{"compound": "rhombohedral InScSe2", "space_group": "R3m, no. 160", "system": "bromine substituting for selenium (BrSe) (site 2 of 2), 1 in 14", "method": "hybrid DFT (HSE06)", "calculated largest energy gap near the Fermi level [eV]": 1.155, "calculated gap between the highest occupied and lowest unoccupied levels [eV]": 0.000}
{"compound": "Ge", "method": "hybrid DFT (HSE06)", "calculated largest energy gap near the Fermi level [eV]": 1.034, "calculated gap between the highest occupied and lowest unoccupied levels [eV]": 1.034}
{"compound": "monoclinic Mg5P8", "space_group": "C2/m, no. 12", "system": "neutral vacant phosphorus site (VP) (site 3 of 3), 26-atom cell", "method": "hybrid DFT (HSE06)", "calculated largest energy gap near the Fermi level [eV]": 1.285, "calculated gap between the highest occupied and lowest unoccupied levels [eV]": 0.000}
{"compound": "Ti2Ni2AlBi", "space_group": "I-42d", "system": "Nb substituting for Ti, 1 in 8", "method": "DFT (PBEsol)", "calculated largest energy gap near the Fermi level [eV]": 0.554, "calculated gap between the highest occupied and lowest unoccupied levels [eV]": 0.000}